First-principles data

compound & space group & case & functional & remark & result \\
\hline
amorphous indium zinc oxide with an atomic In:Zn ratio of 1:3 & - & O atom (neighbours Zn at 2.02 Å (which has 4 O), Zn at 2.04 Å (4 O), Zn at 2.05 Å (4 O), In at 2.20 Å (5 O); 2.07 Å from the defect) at an O vacancy (charge +2; the missing O was bonded to 1 In and 3 Zn; nearest metals Zn at 1.9 Å, In at 2.6 Å, Zn at 2.7 Å, Zn at 2.7 Å and Zn at 3.1 Å) & r²SCAN with half a core hole & such values missed their lab check; a learned potential made the glass & change in oxygen K-edge X-ray absorption onset energy from that of the same atom without the defect 0.53 eV; O K-edge XAS spectral centroid relative to that of the same atom in the absence of the defect -0.42 eV \\
gas-phase electron–AlBr$_{3}$ collision process yielding the AlBr$_{2}$⁺ fragment ion, a neutral Br atom and 2 free electrons & - & - & ωB97M-V//ωB97X-D3(BJ) & not checked against measurements & thermodynamic threshold energy at 0 K 11.65 eV \\
AlMe2(OiPr) adsorbed on Si(100)-(2×1), with one H on each dimer atom & - & coverage 0.85 per nm², intact & r²SCAN+rVV10 & not checked against measurements; counts from the monomer, though the vapour can be largely dimers; at best metastable, as a reacted form is lower in r2SCAN+rVV10 & E$_{ads}$ (negative for stable adsorption) -0.56 eV \\
MIM structure with a monoclinic HfO$_{2}$(001) dielectric and TiN(111) electrodes & - & Hf atom (bonded to 5 O at 1.99 to 2.39 Å and 1 Ti at 2.96 Å; 2.7 Å into the monoclinic HfO2(001) from the electrode's outer plane) in a stack & PBEsol ΔSCF on r²SCAN geometries & atoms' shifts narrowly missed their lab check; one small model of the interface; a final state screened by an electron from the metal, up to 1 eV under the poorly screened one; the oxide's binding energies are probably too high & Hf 4f BE shift vs. HfF$_{4}$(g) (solid from E$_{F}$, gas from E$_{vac}$) -8.74 eV \\
rock-salt MgO supercell with 5 of its 16 Mg atoms replaced by Be & - & lowest arrangement found, stress-free & LDA & not checked against measurements; the rock-salt cell is probably only metastable & energy with respect to 0.687 rock-salt MgO + 0.313 wurtzite BeO 332.2 meV per formula unit \\
dissociation of adsorbed Si$_{2}$Cl$_{6}$ into 2 adsorbed SiCl$_{3}$ on the Si-terminated tetragonal MoSi$_{2}$(112) surface & - & - & harmonic transition-state theory on optB88-vdW//rev-vdW-DF2 & the same calculation in rev-vdW-DF2 missed its lab check on barriers; the path may rise further; only an estimate, as no saddle converged & log₁₀ of the forward rate constant k$_{f}$ (s⁻¹) at 200 °C 6.9; log₁₀ of the forward rate constant k$_{f}$ (s⁻¹) at 300 °C 7.8; log₁₀ of the forward rate constant k$_{f}$ (s⁻¹) at 400 °C 8.5; 300 °C reverse rate constant per site at unit coverages, log10(k/s⁻¹) -7.0; base-10 logarithm of the reactive sticking coefficient at 300 °C -3.2 \\
CaPtSi & Pnma & r2SCAN structure, axes b < a < c & LAK & - & Sharvin conductance per unit area through the (111) plane 0.507 ×10¹⁵ S/m² \\
gaseous NiCl(OH) & - & name: chloro(hydroxo)nickel & ωB97X-D3(BJ) & - & distance between the nickel and chlorine atoms 2.079 Å; distance between the nickel and oxygen atoms 1.720 Å; Cl–Ni–O interatomic angle 174 ° \\
WF$_{6}$ adsorbate on non-crystalline SiO$_{2}$ with an areal density of 4.1 OH groups per nm² & - & coverage 0.69 per nm², reacted: split into WF5 (on O) and F (on Si), 1 W-F bond opened & ωB97M-V//r²SCAN+rVV10 & the same calculation in r2SCAN+rVV10 missed its lab check; one small patch, and a learned potential made the glass; the surface is metastable, as it has a lower form; other products may be lower & adsorption energy of the reacted state relative to the gas-phase molecule (negative if exothermic) -1.57 eV \\
aqueous Si–Si hydrolysis of the silicon model cluster SiH$_{2}$(OH)–Si(SiH$_{3}$)$_{3}$ & - & 3 further explicit waters, in pure water, direct path with no adduct & ωB97M-V/SMD//B3LYP-D4 & this method missed its lab check & G$_{rel}$ of the reactant complex (RC) at 25 °C, with the infinitely separated reactants set to zero 13.8 kJ mol⁻¹; G(TS1) − G(separated reactants) for Si–O formation, Si–Si cleavage and H transfer at 25 °C 71.5 kJ mol⁻¹; G(intermediate) − G(separated reactants) at 25 °C (bond broken, new group on the center) 47.4 kJ mol⁻¹; Gibbs free energy of the product complex relative to the separated reactants at 25 °C -73.9 kJ mol⁻¹ \\
BaCdGe & P6$_{3}$/mmc & r2SCAN structure & PBEsol & - & Sharvin conductance per unit area through the (0001) plane 0.0388 ×10¹⁵ S/m²; Sharvin conductance per unit area through the (10-10) plane 0.0736 ×10¹⁵ S/m²; Sharvin conductance per unit area through the (11-20) plane 0.0741 ×10¹⁵ S/m²; Sharvin conductance per unit area through the (10-11) plane 0.0701 ×10¹⁵ S/m² \\
electron-attachment-induced cleavage of vapor-phase SiH$_{2}$I$_{2}$ into neutral SiH$_{2}$I and the atomic iodine anion & - & - & B2GP-PLYP-D3(BJ)//ωB97X-D3(BJ) & not checked against measurements & thermodynamic threshold energy at 0 K 0.13 eV \\
gas-phase ion-pair dissociation e⁻ + FCN → CN⁺ + F⁻ + e⁻ & - & parent molecule: cyanogen fluoride & CCSD(T)//ωB97X-D3(BJ) & not checked against measurements & thermodynamic threshold energy at 0 K 15.84 eV \\
elementary step Mo(NH$_{2}$)Cl* + H* → Mo(NH$_{2}$)* + HCl* on β-Mo$_{2}$N(001) with mixed Mo/N termination & - & - & rev-vdW-DF2 & this method missed its lab check; the program warned about an electronic state; the saddle is only one stage's, and another may be higher; DFT didn't follow the whole path & E$_{TS}$ − E$_{IS}$, with the reactants adsorbed separately as the initial state 2.98 eV \\
gas-phase reaction Hf(CH3)2Cp2 → Hf(cyclo[CCHCHCHCH])(CH3)Cp + CH4 & - & - & transition-state theory on PBE0-D3(BJ) with Lindemann falloff & the same calculation in ωB97M-V missed its lab check on main-group rates & log10 of the rate coefficient in s⁻¹ at 300 °C with N$_{2}$ as bath gas at 100 Pa -8.1 \\
LaF3(0001) & - & reaction La* + 3 F* + 2 CH4(g) → La vacancy + LaF(CH3)2(g) + 2 HF(g) at a top La atom (originally bonded to 9 F), 1.33 nm² cell & HSE06-D3(BJ)//r²SCAN+rVV10 & r2SCAN+rVV10 missed its lab check on which materials etch & energy change of the overall reaction per etched atom 11.36 eV \\